## free-standing Hf0.5Zr0.5O2 slab (parent phase: polar orthorhombic Pca21, orientation: (011), cation layers: 8), polar axis c, Hf and Zr in alternate planes, at +1.5% biaxial strain, with 1 × (OH⁻ added on the positive face and H⁺ added on the negative face) per 39 Å² cell
one-shot HSE06 on r2SCAN+rVV10 orbitals and geometries results
remark: not checked against measurements; sensitive to the arrangement of H; the k-mesh can miss a band edge
ionisation energy of the positively polarised face: 7.61 eV
ionisation energy at the polarisation's negative face: 6.16 eV
χ (P⁺ surface): 2.79 eV
electron affinity χ of the negatively poled surface: 1.33 eV
computed energy gap (counting any surface states): 4.8 eV

## unsupported 8-cation-layer slab model of the (0001) surface of α-Al2O3 (corundum, R-3c), Miller indices referred to a 4.8 × 4.8 × 13.0 Å cell, 1 H2O adsorbed per 20 Å² surface cell on each side
one-shot HSE06 on r2SCAN+rVV10 orbitals and geometries results
remark: not checked against measurements; sensitive to the arrangement of H; the k-mesh can miss a band edge
average ionization potential of the two surfaces: 8.41 eV
EA (average of both surfaces): 1.52 eV
computed energy gap (counting any surface states): 6.9 eV

## unsupported 6-cation-layer HfO2 (100) slab cleaved from the centrosymmetric orthorhombic Pbcn phase, indexing cell: 4.9 × 5.7 × 5.2 Å, surface substitution: O → 2 F, count on each face: 1 per 30 Å² cell
HSE06 on r2SCAN+rVV10 geometries results
remark: not checked against measurements; the k-mesh can miss a band edge
average ionization potential of the two surfaces: 9.50 eV
EA (average of both surfaces): 3.12 eV
computed energy gap (counting any surface states): 6.4 eV

## free-standing ZrO2 slab (parent phase: polar orthorhombic Pca21, orientation: (100), cation layers: 6), polar axis c, 1×2 cell, bare, doped with 1 Si for Zr per 51 Å² cell, dopants in the second cation layer
r2SCAN+rVV10 results
remark: not checked against measurements; includes the doped film's leaving its phase; the k-mesh can miss a band edge
E_vac − E_VBM at the surface closest to the dopants: 7.57 eV
IP (far surface): 7.62 eV
EA (surface nearest the dopants): 3.64 eV
depth of the conduction band minimum below the vacuum level of the far face: 3.69 eV
computed energy gap (counting any surface states): 3.9 eV

## isolated slab with 8 metal-atom layers built from bulk P21/c ZrO2 in the (110) orientation, O → NH substitution, 1 per 39 Å² on each side
HSE06 on r2SCAN+rVV10 geometries results
remark: this method missed its lab check; sensitive to the arrangement of H; the k-mesh can miss a band edge
bulk-referenced ionization potential (average of the two surfaces): 6.47 eV

## a free-standing (110) film of 8 cation layers cut from cubic (fluorite, Fm-3m) CeO2, at -2% biaxial strain, bare
r2SCAN+rVV10 results
remark: the same calculation in HSE06 missed its lab check; the k-mesh can miss a band edge
bulk-referenced ionization potential (average of the two surfaces): 5.40 eV

## isolated slab of 6 cation layers cut parallel to the (001) plane of β-Ga2O3 (space group C2/m), 12.2 × 3.0 × 5.8 Å cell setting, 2×1 lateral supercell, uptake of 5 H2O per 37 Å² of each surface
r2SCAN+rVV10 results
remark: the same calculation in HSE06 missed its lab check; some molecules are loosely bound and turn easily; sensitive to the arrangement of H; the k-mesh can miss a band edge
bulk-referenced ionization potential (average of the two surfaces): 8.24 eV

## free-standing wz-ZnO(11-20) (bulk space group P6_3mc, thickness of 10 cation layers), bare slab subjected to a biaxial strain of -2%
r2SCAN+rVV10 results
remark: not checked against measurements; the k-mesh can miss a band edge
average ionization potential of the two surfaces: 6.20 eV
EA (average of both surfaces): 4.75 eV
computed energy gap (counting any surface states): 1.4 eV

## free-standing brookite TiO2 nanosheet with (001) faces and 6 cation layers, -2% biaxially strained bare slab, indexed to a 9.2 × 5.4 × 5.1 Å cell
one-shot HSE06 on r2SCAN+rVV10 orbitals and geometries results
remark: not checked against measurements; the k-mesh can miss a band edge
average ionization potential of the two surfaces: 7.93 eV

## (100) slab in vacuum with 8 cation layers cleaved from bulk rock-salt MgO (space group Fm-3m), bare slab subjected to a biaxial strain of -2%
r2SCAN+rVV10 results
remark: the same calculation in HSE06 missed its lab check; the k-mesh can miss a band edge
bulk-referenced ionization potential (average of the two surfaces): 5.40 eV